Simulation summary

Mo substituting for Si at the coincidence interface of tetragonal MoSi2(110) with TiN(001), substituting for Si 0.5 Å from the interface plane, one antisite atom per 1.06 nm², matched at 6:12 surface cells, rotated by 1.7°, TiN strained by 2.7% and -3.8%
functional: r2SCAN
remark: not checked against measurements; an idealized interface, with no sites tried inside the TiN
segregation energy from a substitutional site in bulk MoSi2 (negative if bound): -2.79 eV

Sb substituting for Si at the coincidence interface of tetragonal MoSi2(110) with Si-terminated 3C-SiC(111), substituting on the most open Si site, one solute atom per 0.71 nm², matched at 4:9 surface cells, rotated by 0.1°, SiC strained by -2% and -2.3%
functional: r2SCAN
remark: not checked against measurements; an idealized interface, with no sites tried inside the SiC
segregation energy from a substitutional site in bulk MoSi2 (negative if bound): -1.06 eV

Mn replacing Si at the (112)[1-10] STGB in C11b MoSi2, one solute atom per 0.82 nm²
functional: PBEsol
remark: not checked against measurements; the solute relaxes over 1 Å off that site
segregation energy from a substitutional site in bulk MoSi2 (negative if bound) (most stable site): -0.86 eV

Cl substituting for Mo at the coincidence interface of tetragonal MoSi2(110) with Ti(0001), substituting for Mo 0.6 Å from the interface plane, towards the Ti, one solute atom per 0.71 nm², matched at 4:9 surface cells, rotated by 0.1°, Ti strained by 2.8% and 2.5%
functional: r2SCAN
remark: not checked against measurements; an idealized interface, with no sites tried inside the Ti; the solute relaxes over 1 Å off that site
segregation energy from a substitutional site in bulk MoSi2 (negative if bound): -3.91 eV